DFT (LDA) run on gallium phosphide (R-3m), +3% [11-20]/[1-100] shear strain finished: calculated band gap = 0.5 eV; vs experiment: unstrained GaP (F-43m): band gap 2.26 eV (approximate)
DFT (PBEsol) run on TiZr3O8 (P-43m), +2.4% (001) biaxial strain finished: calculated band gap = 3.3 eV
DFT (r2SCAN) run on GaNiTa (P-62m), +2% (0001) biaxial strain, out-of-plane dimension fixed finished: calculated band gap = 0.0 eV
HSE12s+SOC run on Sc4BiSe3 (I4/mmm) finished: calculated band gap = 0.0 eV
hybrid DFT (HSE06) run on niobium monosulfide (P-6m2), uniaxial [1-100] strain of +1.5% finished: calculated band gap = 0.0 eV
r²SCANh run on Hg3CdS4 (P-43m), -1.5% (110) biaxial strain finished: calculated band gap = 0.7 eV
hybrid DFT (HSE06) run on BiSc2Sb (P3m1), P3m1 ordered phase, 12% dissimilar pairs finished: calculated band gap = 0.0 eV
hybrid DFT (HSE06) run on HfAg2Rb2Se4 (C222) finished: calculated band gap = 2.5 eV
DFT (r2SCAN) run on SnSiO4 (P312), +1.5% (0001) biaxial strain finished: calculated band gap = 2.7 eV
hybrid DFT (HSE06) run on LuMg4La3 (P4/mmm), +1.5% (001) biaxial strain finished: calculated band gap = 0.0 eV
DFT (PBEsol) run on Ag3AlGa2S6 (P31c), +2.4% uniaxial strain along [11-20] finished: calculated band gap = 0.9 eV
HSE12s run on In3AgIr2Y3 (P-62m), under 8 GPa finished: calculated band gap = 0.0 eV
DFT (PBEsol) run on NiCr7 (Im-3m) (remark: doubtful) finished: calculated band gap = 0.0 eV
HSE06+D3(BJ) run on PoPBr (P3m1) finished: calculated band gap = 0.4 eV
hybrid DFT (HSE06) run on CdZnMg4O6 (C2), +2% axial strain along [010] at fixed cross-section finished: calculated band gap = 3.6 eV
DFT (r2SCAN) run on high-pressure cubic palladium(II) fluoride finished: calculated band gap = 0.0 eV